Computed values

wurtzite SiC, +1.5% shear, axes [11̄00] and [0001]
functional: GFN1-xTB (tight binding)
harmonic average of the effective mass of holes over crystal directions: 1.052 m₀
elastic strain energy: 0.852 meV per atom
τ_shear: 1.606 GPa
observed: unstrained SiC (α, hexagonal, P63mc): hole mass 1 m_e

Cd₇SeSTe₅ (Cm, no. 8)
functional: DFT-r2SCAN
harmonic average of the effective mass of holes over crystal directions: 0.221 m₀

ordered W₀.₅Mo₀.₅S₂ (Pmma, no. 51), at p = 2 GPa
functional: r2SCAN+rVV10
harmonic average of the effective mass of holes over crystal directions: 0.646 m₀

ordered Sn₀.₁Ge₀.₁Si₀.₈C (Pm, no. 6), +1.8% shear, axes [001] and [010]
functional: GLLB-SC
harmonic average of the effective mass of holes over crystal directions: 0.623 m₀